crystal; symmetry; system; functional; remark; result
MgPd5P; P4/mmm; -; DFT (r2SCAN); -; "resistivity at 300 K with current parallel to a 13 μΩ cm; electrical resistivity along the c axis at 300 K 8.8 μΩ cm"
trizinc tellurate; R3, rhombohedral; -; DFT (r2SCAN); -; highest infrared-active longitudinal optical mode frequency 714 cm⁻¹
Cs₂Te₅; Cmcm, orthorhombic; -; r2SCAN with spin–orbit coupling; The undoped crystal's own electrons and holes change the coefficient by 10 μV/K or more up to 10¹⁸ per cm³ at 600 K and up to 10¹⁹ at 900 K, and the second set's often at heavier doping and lower temperature too. Those values, of which some even have their sign reversed, hang on the gap, and on giving electrons and holes the same relaxation time. r2SCAN usually makes a gap too narrow. HSE06 gives these bands a gap of 0.83 eV; "a-axis Seebeck coefficient α_a (undoped, T = 300 K) 846 μV K⁻¹; a-axis Seebeck coefficient α_a (undoped, T = 600 K) 448 μV K⁻¹; a-axis Seebeck coefficient α_a (undoped, T = 900 K) 296 μV K⁻¹; intrinsic b-axis thermopower at 300 K -771 μV K⁻¹; intrinsic b-axis thermopower at 600 K -462 μV K⁻¹; intrinsic b-axis thermopower at 900 K -354 μV K⁻¹"
CrPSe₃S; C2/m, monoclinic; -; r2SCAN+rVV10 and PBEsol+U; -; highest infrared-active longitudinal optical mode frequency 504 cm⁻¹
Sc₃YO₆; P2₁/m, monoclinic; electrons; HSE06 with spin–orbit coupling; -; "peak τ-scaled power factor σS²/τ at 300 K 4.4 ×10¹⁰ W/(m K² s); peak τ-scaled power factor σS²/τ at 600 K 11 ×10¹⁰ W/(m K² s); peak τ-scaled power factor σS²/τ at 900 K 17 ×10¹⁰ W/(m K² s)"
CoSbTe; Pmn2₁, orthorhombic; -; PBEsol with spin–orbit coupling; -; room-temperature resistivity 25.0 μΩ cm
CuAsO3; R-3; -; HSE06 with spin–orbit coupling; -; "intrinsic thermopower at 600 K -563 μV K⁻¹; intrinsic thermopower at 900 K -366 μV K⁻¹"
inverse perovskite InTi₃C; -; -; DFT (r2SCAN); -; "centroid of the Ti-projected phonon DOS 232 cm⁻¹; centroid of the In-projected phonon DOS 133 cm⁻¹; centroid of the C-projected phonon DOS 569 cm⁻¹"
RbLiMoO4; Cc; electrons; HSE06 with spin–orbit coupling; The electrons are so heavy that they may hop rather than move in bands, which the calculation assumes; "S (300 K, doping 1e+18 cm⁻³) -753 μV K⁻¹; S (300 K, doping 1e+19 cm⁻³) -554 μV K⁻¹; S (300 K, doping 1e+20 cm⁻³) -356 μV K⁻¹; S (300 K, doping 1e+21 cm⁻³) -159 μV K⁻¹"
yttrium oxyorthogermanate; C2/c, monoclinic; -; DFT (r2SCAN); -; "centroid of the Y-projected phonon DOS 188 cm⁻¹; centroid of the Ge-projected phonon DOS 307 cm⁻¹; centroid of the O-projected phonon DOS 436 cm⁻¹"
NASICON-type CdZr₄P₆O₂₄; -; electrons; HSE06 with spin–orbit coupling; The electrons are so heavy that they may hop rather than move in bands, which the calculation assumes; "S (900 K, doping 1e+18 cm⁻³) -764 μV K⁻¹; S (900 K, doping 1e+19 cm⁻³) -565 μV K⁻¹; S (900 K, doping 1e+20 cm⁻³) -367 μV K⁻¹; S (900 K, doping 1e+21 cm⁻³) -172 μV K⁻¹"
YAG (Y3Al5O12); Ia-3d; -; DFT (r2SCAN); -; mean polar LO phonon energy 77 meV